{"compound": "diamond (carbon)", "system": "Ru_{C}, charge -1, spin 1/2, about C3v symmetry, nucleus: C with 4 C at 1.49 to 1.55 Å, 2.7 Å from the atom with the most spin, mean of 3 alike", "method": "HSE06 hybrid DFT", "principal ¹³C hyperfine coupling constant of smallest magnitude [MHz]": 12.7, "middle principal component of the carbon-13 HFC tensor (ordered by magnitude) [MHz]": 12.9, "¹³C hyperfine tensor eigenvalue with the largest absolute value [MHz]": 16.8, "core-polarization correction to the ¹³C Fermi-contact hyperfine coupling [MHz]": -0.48}
{"compound": "baddeleyite-type hafnium oxide", "system": "Al_{Hf}-Y_{Hf} associate, q = -1, S = 1/2, approximately C1 symmetry", "method": "PBEsol on HSE06 geometries", "remark": "this charge is never the stable one", "net spin magnetization summed over all Al sites [electrons]": 0.00, "net spin magnetization summed over all Hf sites [electrons]": -0.01, "net spin magnetization summed over all O sites [electrons]": 1.01, "net spin magnetization summed over all Y sites [electrons]": 0.01}
{"compound": "hydroxylated alpha-phase Al2O3 (0001) with 15.3 × 10¹⁴ bridging OH groups per cm²", "system": "Cl atom (in Cl3HOW; bonded to W; one of 3 alike) of the adsorbed product of the step O-WCl4* + H2O → O-WCl3(OH)* + HCl (earlier: WCl5 binds at O-H and loses Cl as HCl), θ = 0.73 nm⁻²", "method": "r2SCAN+rVV10", "remark": "the product may have lower forms", "chlorine–tungsten bond length [angstrom]": 2.39, "height relative to the topmost heavy atom of the surface before adsorption [angstrom]": 2.7}
{"compound": "α-cristobalite SiO2(101) with 4.9 single silanols per nm²", "system": "band of the O-H stretch of weakly hydrogen-bonded OH bonded to Si (the lower in wavenumber of 2 such; 2 modes per cell) at the reacting site before the step O-SiMe3* + Si2Cl6 → O-Si(SiCl3)Cl2* + SiMe3Cl (earlier: SiMe3(NMe2) binds at O-H and loses NMe2 as HNMe2; SiCl3 = trichlorosilyl), 1.6 nm² cell", "method": "DFT (PBEsol)", "remark": "not checked against measurements", "integrated IR absorption intensity per cell, polarised along the surface normal [km/mol]": 24}
{"compound": "a (110) superlattice of perovskite BaTiO3 and CaTiO3", "system": "1 and 1 cation planes in turn, stress-free, space group Amm2, pseudocubic axes a ≤ b", "method": "PBEsol on r2SCAN+rVV10 geometries", "remark": "not checked against measurements; functionals give different forms of the perovskite cell", "mean Born effective charge Z*_aa of Ti [e]": 6.44, "average Ti Born charge Z* parallel to b [e]": 4.53, "mean Ti Born charge Z* parallel to the c axis [e]": 6.42, "mean Born effective charge Z*_aa of O [e]": -3.00, "average O Born charge Z* parallel to b [e]": -2.46, "mean O Born charge Z* parallel to the c axis [e]": -3.01}
{"compound": "C–C bond cleavage in C2* to give 2 C* on Rh(100)", "method": "r2SCAN+rVV10//rev-vdW-DF2", "remark": "the same calculation in rev-vdW-DF2 missed its lab check", "activation energy (E_a) relative to the adsorbed reactant state [eV]": 0.79}
{"compound": "interstitial H atom in the vicinity of the a-Al2O3/a-SiO2 interface", "system": "depth of 1.5 Å in amorphous Al2O3 from interface 1, 1 O neighbor(s) in charge state +1, 2 Al neighbor(s) in charge state -1", "method": "HISS", "remark": "one site in one model; shallow levels aren't counted; its depth differs with its charge", "stable charge state at the a-Al2O3 VBM [e]": 1, "equilibrium charge state at E_F = E_C in a-Al2O3 [e]": -1}
{"compound": "structurally distorted (100)-oriented cubic TaN with a bare surface", "system": "Zr atom (bonded to 4 Cl, and to N and 2 Ta of the surface) of intact adsorbed ZrCl4, θ = 0.65 nm⁻²", "method": "PBEsol ΔSCF on r2SCAN+rVV10 geometries", "remark": "its lab check passed, but had no case like this; the thin slab distorts; the surface is metastable, as it has a lower form; the slab is probably too thin, so it may be 0.4 eV off; its calibration, in a metal, may not carry over; less sure for a transition metal in a compound", "Zr 3d5/2 core-level binding energy (CLBE, Fermi-level reference, aligned to one measured peak) [eV]": 179.87}
{"compound": "amorphous InGaO_x (In/Ga = 1/1)", "system": "O atom (neighbours Ga at 1.96 Å (which has 5 O), In at 2.17 Å (5 O), In at 2.19 Å (5 O), In at 2.37 Å (6 O); 2.93 Å from the defect) at interstitial H (charge -1; as H on metal; nearest metals In at 1.7 Å, Ga at 2.7 Å, In at 2.8 Å, Ga at 2.8 Å and Ga at 3.4 Å)", "method": "HSE06 ΔSCF on r2SCAN geometries", "remark": "not checked against measurements; a learned potential made the glass; usually not the lowest form at this charge; without the cell's charged background, about 0.2 eV higher per unit of positive charge", "O 1s XPS binding energy shift vs. the mean over O atoms in the defect-free film [eV]": -0.11}
{"compound": "beta-gallium oxide", "system": "Na_{Ga}, charge -2, at a 6-fold site of Ga, Cs symmetry, atom: the defect's Na, with 6 O as neighbours", "method": "r2SCAN meta-GGA", "Einstein wavenumber ν̃_E in the stiffest direction with the remaining atoms held fixed [cm-1]": 352, "Einstein-oscillator wavenumber ν̃_E for one atom vibrating along its second-stiffest axis in an otherwise rigid lattice [cm-1]": 331, "Einstein-oscillator wavenumber ν̃_E for one atom vibrating along its axis of smallest force constant in an otherwise rigid lattice [cm-1]": 263, "highest local vibrational mode (LVM) frequency with only this atom allowed to move (80-site supercell, single-k-point sampling) [cm-1]": 356}
{"compound": "amorphous InGaZnO_x (In/Ga/Zn molar ratio 2/1/2)", "system": "Ga atom (bonded to 4 O; 2.82 Å from the defect) at an O vacancy (charge +2; the missing O was bonded to 2 In, 1 Ga and 1 Zn; nearest metals Zn at 2.0 Å, Ga at 2.5 Å, In at 2.6 Å, In at 2.7 Å and Ga at 2.8 Å)", "method": "LAK on r2SCAN geometries", "remark": "such values missed their lab check; a learned potential made the glass", "gallium-71 quadrupolar coupling C_Q [MHz]": 14.6}
{"compound": "shorted metal-ferroelectric-metal structure of Pca2_1 Hf0.5Zr0.5O2(001) with Ti-terminated TiN(111) as top and bottom electrodes", "system": "8 cation planes thick, ordered alloy, rock-salt TiN strained to fit the film, abrupt single-domain model, polarization counted from cubic fluorite, with Pt in place of the metal of the electrode's first plane at its top interface, polarized away from the top interface, at the interface that the polarization points away from", "method": "r2SCAN+rVV10", "remark": "not checked against measurements; an electrode reconstructed; the film became distorted at an interface; the film reconstructed here", "distance between the film's outermost cation plane and the first electrode plane [angstrom]": 2.96, "first-layer buckling of the electrode [angstrom]": 0.74, "total Bader charge in the interface-side half of the electrode slab [e/nm²]": -0.66, "average Bader charge of the film's outermost O atoms [e]": -1.18, "height of the film's outermost O atom relative to its last cation plane [angstrom]": 1.13}
{"compound": "Ru(0001), with a quarter layer of O in hcp hollows (2×2)", "system": "recoil ejection of Ru from the surface, Ru pushed directly away from the surface along its normal, 9 Ru-Ru bonds holding it, 1.23 Å beneath the uppermost atom, 1.01 nm² cell at 0 K", "method": "r2SCAN+rVV10 on r2SCAN geometries", "remark": "the same calculation in r2SCAN missed its lab check on differences between elements' cohesive energies", "energy cost of removing a neutral ruthenium atom with all atomic positions fixed [eV]": 7.87}
{"compound": "Ru(0001)/w-Al0.67Sc0.33N(0001)/Ru(0001) junction in short circuit", "system": "8 cation planes thick, ordered alloy with zigzag chains of the rarer cation, hcp Ru strained to fit the film, abrupt single-domain model, with 1/3 N removed for each outermost cation at its top interface, polarized away from the top interface", "method": "PBEsol on r2SCAN+rVV10 geometries", "remark": "not checked against measurements", "top-interface n-type SBH change from its stoichiometric value [eV]": -0.11}
{"compound": "amorphous InZnO_x (In/Zn = 2/1)", "system": "In atom (bonded to 5 O at 2.04 to 2.33 Å), sample 3, generated by quenching, no defect introduced", "method": "r2SCAN with semicore states", "remark": "such values missed their lab check, which had only other elements; a learned potential made the glass", "nuclear quadrupole interaction constant C_Q(¹¹⁵In) [MHz]": -264}
{"compound": "polar orthorhombic (Pca21) Hf0.5Zr0.5O2 with Lu on 6.25% of the cation sites and compensating vacancies on 1.56% of the O sites", "system": "Hf15Zr15Lu2O63 SQS (one configuration), (001) film strained biaxially by +2%, collective polarization reversal with role reversal of polar and spacer layers", "method": "r2SCAN+rVV10", "remark": "this method missed its lab check; the path passes a structure below both polar states; real films switch at far lower fields", "E_c,int from the path's maximum slope, forward direction [MV/cm]": 27.9, "intrinsic coercive field from the maximum slope of the switching path, backward [MV/cm]": 22.8}